crystal; case; theory; remark; core-level Mo 3d5/2 binding energy (from the Fermi level, calibrated to one measured line) [eV]; core-level Mo 3d5/2 binding-energy shift (relative to the substrate's own line) [eV]; initial-state part of the Mo 3d5/2 shift (relative to the substrate's own line) [eV]; final-state (screening) part of the Mo 3d5/2 shift (relative to the substrate's own line) [eV]
bare Mo(110) slab; "surface Mo atom (bonded to 10 Mo, and to C of the adsorbate; level with the adsorbate-free surface's top heavy atom; one of 2 alike) beside the adsorbed product of the step GaMe3 → GaMe2* + Me*, adsorbed at a surface density of 0.89 × 10¹⁴ per cm²"; r2SCAN ΔSCF on r2SCAN+rVV10 geometries; "its lab check passed, but had no case like this; the product may have lower forms"; 227.76; -0.14; 0.00; -0.14